Q: What does DFT-PBEsol give for ZrHf4N5 (#166)?
A: The volume is 11.4 Å³ per atom.

Task: estimate the PBE+U result for CrTi4Ba5O15 (#65).
Answer: lattice constant a 5.690 Å, lattice constant b 28.45 Å and lattice constant c 4.011 Å

Q: What does PET-OMat-S (machine-learned potential) give for Cu3Co (#65)?
A: The formation energy is 0.12 eV per atom.

Task: estimate the PET-OMat-S (machine-learned potential) result for Sn2Ir3Mn3 (#99) (remark: without LO-TO splitting).
Answer: highest zone-center phonon frequency 234 cm⁻¹